Computed values

With r2SCAN+rVV10, we obtain for TiTaSe$_2$Te$_2$ [P$\bar{6}$m2, hexagonal] a formation enthalpy of -0.78 eV atom⁻¹. Calculations on Ca$_2$Mg$_2$HfScGe$_4$ [Amm2, orthorhombic] ((001) plane strained biaxially by -1.6%) with PBEsol yield an average volume per atom of 20.1 A^3/atom. Calculations on AlB$_3$N$_2$As$_2$ [Imm2, orthorhombic] with PBE+D3(BJ) yield a mean density of states in a window of roughly ±0.2 eV centred on E$_F$ of 0.042 states/eV per atom. With PBEsol, we obtain for HfZrMo2O8 [C222] a magnetization M of 0.30 μB/atom.